DFT results

the gas-phase dissociative electron attachment e⁻ + RhO(OH)2 → RhO(OH) + OH⁻ by r2SCAN-D4//ωB97X-D3(BJ) (remark: not checked against measurements) → thermochemical threshold energy at 0 K 1.73 eV
gas-phase dissociative ionization e⁻ + HfCp(NH2)2 → Hf(NH2)2⁺ + Cp + 2 e⁻ by ωB97M-V//ωB97X-D3(BJ) (remark: not checked against measurements) → thermochemical threshold energy at 0 K 10.60 eV
dissociative electron ionisation of an isolated H₂CS molecule into CH₂⁺, atomic sulfur and 2 outgoing electrons by B2GP-PLYP-D3(BJ)//ωB97X-D3(BJ) (remark: not checked against measurements) → thermochemical threshold energy at 0 K 15.72 eV
dissociative electron ionisation of an isolated HfOI₂ molecule into HfOI⁺, atomic iodine and 2 outgoing electrons by B2GP-PLYP-D3(BJ)//ωB97X-D3(BJ) (remark: not checked against measurements) → thermochemical threshold energy at 0 K 11.09 eV
gas-phase DEA pathway of TiCl₃(NH₃) with TiCl₃⁻ as the ionic fragment and NH₃ as the neutral fragment by ωB97M-V//ωB97X-D3(BJ) (remark: not checked against measurements) → thermochemical threshold energy at 0 K -0.89 eV
electron-impact cracking of HfCl₃(OCH₂CF₃) gas to HfCl₃⁺ + OCH₂CF₃ + 2e⁻ by B2GP-PLYP-D3(BJ)//ωB97X-D3(BJ) (remark: not checked against measurements) → thermochemical threshold energy at 0 K 13.25 eV
gas-phase dipolar dissociation e⁻ + NbCl₅(OH₂) → NbCl₅⁻ + H₂O⁺ + e⁻ by PBE0-D3(BJ)//ωB97X-D3(BJ) (remark: not checked against measurements) → thermochemical threshold energy at 0 K 9.84 eV
gas-phase dissociative ionization e⁻ + ZnPh → Zn + Ph⁺ + 2 e⁻ by PBE0-D3(BJ)//ωB97X-D3(BJ) (remark: not checked against measurements) → thermochemical threshold energy at 0 K 9.31 eV
GeCl(OH)⁻ + Cl dissociation channel of electron attachment to an isolated GeCl₂(OH) molecule by ωB97M-V//ωB97X-D3(BJ) (remark: not checked against measurements) → thermochemical threshold energy at 0 K 1.02 eV
gas-phase dissociative electron attachment e⁻ + ZnH(NEtMe) → Zn(NEtMe)⁻ + H by CCSD(T)//ωB97X-D3(BJ) (remark: not checked against measurements) → thermochemical threshold energy at 0 K 2.15 eV
the gas-phase dissociative ionization e⁻ + Zr(NEt2)2 → Zr(NEt2) + NEt2⁺ (rearranged) + 2 e⁻ by r2SCAN-D4//ωB97X-D3(BJ) (remark: not checked against measurements; a ground state's spin is unsure) → thermochemical threshold energy at 0 K 9.10 eV
dissociative electron capture by C₂H₅I in the gas phase giving CH₂I + CH₃⁻, parent molecule: iodoethane by ωB97M-V//ωB97X-D3(BJ) (remark: not checked against measurements) → thermochemical threshold energy at 0 K 3.77 eV
gas-phase dipolar dissociation e⁻ + Mo(C₆H₆)(CO) → Mo(CO)⁻ + C₆H₆⁺ + e⁻ by PBE0-D3(BJ)//ωB97X-D3(BJ) (remark: not checked against measurements; the double hybrid and the other functionals disagree; a ground state's spin is unsure) → thermochemical threshold energy at 0 K 10.86 eV
AlI⁻ + F dissociation channel of electron attachment to an isolated AlFI molecule by r2SCAN-D4//ωB97X-D3(BJ) (remark: not checked against measurements) → thermochemical threshold energy at 0 K 4.33 eV
gas-phase ion-pair formation e⁻ + AlCl(OtBu) → AlCl⁻ + OtBu⁺ (rearranged) + e⁻ by PBE0-D3(BJ)//ωB97X-D3(BJ) (remark: not checked against measurements) → thermochemical threshold energy at 0 K 8.52 eV
dissociative (e,2e) reaction of gas-phase FeO yielding Fe⁺ and atomic O by ωB97M-V//ωB97X-D3(BJ) (remark: not checked against measurements; the double hybrid and the other functionals disagree; a ground state's spin is unsure) → thermochemical threshold energy at 0 K 11.88 eV